{"compound": "normal C-O bond close to the 4H-SiC(1-100)/SiO2 interface", "system": "0.4 Å into the amorphous SiO2 from interface 1, total charge 0, reaction: C-O + HF → C-F + H-O", "method": "HISS", "remark": "one path at one site in one model; may include a change elsewhere in the stack; not checked against measurements", "energy change from the isolated neutral site and gaseous HF to the initial state [eV]": -0.03, "E_TS relative to neutral site + HF(g) [eV]": 2.18, "final-state energy on the reaction path, measured from the unreacted neutral site and isolated HF [eV]": 1.16}
{"compound": "oxygen vacancy (V_O) in the vicinity of the SiO2/Si(001) interface", "system": "1.3 Å into the amorphous SiO2 from interface 1, total charge 0, reaction: Si-Si + HF → Si-F + H-Si", "method": "HISS", "remark": "one path at one site in one model; not checked against measurements", "energy change from the isolated neutral site and gaseous HF to the initial state [eV]": 0.10, "E_TS relative to neutral site + HF(g) [eV]": 1.72, "final-state energy on the reaction path, measured from the unreacted neutral site and isolated HF [eV]": -1.48}